Calculated properties

Formula & Symmetry & Functional & Result \\
\hline
Ta2NiAl3 & P6_3/mmc, #194 & r2SCAN & root mean square Fermi velocity 4.16 10⁵ m/s; plasma frequency ωp along a 2.32 eV; plasma frequency for light polarized along b 2.32 eV; unscreened plasma frequency along c 4.11 eV \\
LuCo2Si2 & I4/mmm & r2SCAN & root mean square Fermi velocity 5.02 10⁵ m/s; plasma frequency ωp along a 3.58 eV; plasma frequency for light polarized along b 3.58 eV; unscreened plasma frequency along c 5.17 eV \\
L10 MnIr & - & r2SCAN & root mean square Fermi velocity 5.43 10⁵ m/s; plasma frequency ωp along a 5.55 eV; plasma frequency for light polarized along b 5.55 eV; unscreened plasma frequency along c 4.18 eV \\
LaNiIr & Imma & r2SCAN & root mean square Fermi velocity 3.49 10⁵ m/s; plasma frequency ωp along a 3.64 eV; plasma frequency for light polarized along b 3.68 eV; unscreened plasma frequency along c 3.02 eV \\
Ta2IrAl3 & Cmcm, #63 & r2SCAN & root mean square Fermi velocity 2.64 10⁵ m/s; plasma frequency ωp along a 1.92 eV; plasma frequency for light polarized along b 1.98 eV; unscreened plasma frequency along c 2.34 eV \\
Ta3WNi2 & Fmm2 & r2SCAN & root mean square Fermi velocity 3.03 10⁵ m/s; plasma frequency ωp along a 3.69 eV; plasma frequency for light polarized along b 3.12 eV; unscreened plasma frequency along c 3.30 eV \\
ZrCo2Si2 & Pbcm, #57 & r2SCAN & root mean square Fermi velocity 2.60 10⁵ m/s; plasma frequency ωp along a 2.45 eV; plasma frequency for light polarized along b 3.20 eV; unscreened plasma frequency along c 2.33 eV \\
Co2VGa & Fm-3m & r2SCAN & root mean square Fermi velocity 3.59 10⁵ m/s; plasma frequency ωp along a 2.81 eV; plasma frequency for light polarized along b 2.81 eV; unscreened plasma frequency along c 2.81 eV \\
MoIr2 & P2_1/m, #11 & r2SCAN & root mean square Fermi velocity 4.64 10⁵ m/s; plasma frequency ωp along a 4.57 eV; plasma frequency for light polarized along b 3.95 eV; unscreened plasma frequency along c 3.67 eV \\
ZrRh3Ge2 & P6_3/mmc, #194 & r2SCAN & root mean square Fermi velocity 5.29 10⁵ m/s \\
Co4Ni4PtAl & Cmmm & r2SCAN & root mean square Fermi velocity 3.73 10⁵ m/s; plasma frequency ωp along a 4.87 eV; plasma frequency for light polarized along b 3.89 eV; unscreened plasma frequency along c 4.76 eV \\
tetragonal pentamolybdenum trisilicide & I4/mcm, #140 & r2SCAN & root mean square Fermi velocity 3.62 10⁵ m/s; plasma frequency ωp along a 3.51 eV; plasma frequency for light polarized along b 3.51 eV; unscreened plasma frequency along c 3.21 eV \\
SrCu2Al2 & I4/mmm, #139 & r2SCAN & root mean square Fermi velocity 7.31 10⁵ m/s \\
MnFe3Co4 & Im-3m & r2SCAN & root mean square Fermi velocity 8.82 10⁵ m/s; plasma frequency ωp along a 5.55 eV; plasma frequency for light polarized along b 5.55 eV; unscreened plasma frequency along c 5.55 eV \\
Nb2OsAl3 & P6_3/mmc, #194 & r2SCAN & root mean square Fermi velocity 3.57 10⁵ m/s; plasma frequency ωp along a 3.38 eV; plasma frequency for light polarized along b 3.38 eV; unscreened plasma frequency along c 3.54 eV \\
TaNi & R-3m, #166 & r2SCAN & root mean square Fermi velocity 1.49 10⁵ m/s; plasma frequency ωp along a 1.99 eV; plasma frequency for light polarized along b 1.99 eV; unscreened plasma frequency along c 1.52 eV \\
cobalt aluminide & Imma, #74 & r2SCAN & root mean square Fermi velocity 7.25 10⁵ m/s; plasma frequency ωp along a 5.68 eV; plasma frequency for light polarized along b 6.30 eV; unscreened plasma frequency along c 4.78 eV \\
W2ReRh3 & P2_1/m, #11 & r2SCAN & root mean square Fermi velocity 5.33 10⁵ m/s \\
BaIr2Al9 & P6/mmm & r2SCAN & root mean square Fermi velocity 8.02 10⁵ m/s; plasma frequency ωp along a 2.76 eV; plasma frequency for light polarized along b 2.76 eV; unscreened plasma frequency along c 4.11 eV \\
HfNiAl & P-62m, #189 & r2SCAN & root mean square Fermi velocity 4.12 10⁵ m/s \\
Nb2FeAl3 & Cmcm, #63 & r2SCAN & root mean square Fermi velocity 2.97 10⁵ m/s; plasma frequency ωp along a 2.51 eV; plasma frequency for light polarized along b 2.95 eV; unscreened plasma frequency along c 2.85 eV \\
Ta2ReFeAl2 & Cmcm, #63 & r2SCAN & root mean square Fermi velocity 3.12 10⁵ m/s; plasma frequency ωp along a 2.56 eV; plasma frequency for light polarized along b 2.80 eV; unscreened plasma frequency along c 3.74 eV \\
Ir2Al9 & P2_1/c, #14 & r2SCAN & root mean square Fermi velocity 5.25 10⁵ m/s; plasma frequency ωp along a 3.68 eV; plasma frequency for light polarized along b 2.42 eV; unscreened plasma frequency along c 2.89 eV \\